{"compound": "Tl3Mn2CrTe6", "space_group": "C2/m", "method": "r²SCAN+rVV10", "magnetisation [T]": 0.39, "spin polarisation at Fermi level [%]": 83}
{"compound": "Fe2Pt9Cu", "space_group": "P4/mmm", "method": "r²SCAN", "magnetisation [T]": 0.62, "spin polarisation at Fermi level [%]": -1}